## SrNiSn2Ge (I4mm)
r²SCAN results
out-of-plane (c-axis) ρλ product: 22.86 10⁻¹⁶ Ω m²

## ZrSb2 (P4/nmm)
GGA-PBEsol results
out-of-plane (c-axis) ρλ product: 52.55 10⁻¹⁶ Ω m²

## YPtZnAl2 intermetallic (No. 107)
r²SCAN results
out-of-plane (c-axis) ρλ product: 15.08 10⁻¹⁶ Ω m²

## Lu3As2S (No. 164), at the lattice parameters of Sc3As2S
r²SCAN results
out-of-plane (c-axis) ρλ product: 24.17 10⁻¹⁶ Ω m²

## copper silicide Cu4Si (No. 121)
SOGGA results
out-of-plane (c-axis) ρλ product: 21.08 10⁻¹⁶ Ω m²

## La3Ga2 intermetallic (No. 139)
r²SCAN results
out-of-plane (c-axis) ρλ product: 26.31 10⁻¹⁶ Ω m²

## Hf2V3Cu (R-3m), on the lattice of Hf2V3Pt
r²SCAN results
out-of-plane (c-axis) ρλ product: 11.50 10⁻¹⁶ Ω m²

## Pd2CuAl3 intermetallic (No. 164)
GGA-PBEsol results
out-of-plane (c-axis) ρλ product: 16.03 10⁻¹⁶ Ω m²